compound	case	method	remark	Ea of the reverse step, with the products adsorbed apart as the reference [eV]
ALD surface step N2H4* + Br* → NH2NH* + HBr* on Mo(110) with 5.3 nm⁻² of preadsorbed Br	supercell area of 1.12 nm²	r2SCAN+rVV10//rev-vdW-DF2	the same calculation in rev-vdW-DF2 missed its lab check on clean surfaces' barriers; the layer rearranges into a higher form than its reference, and a lower one may exist	0.72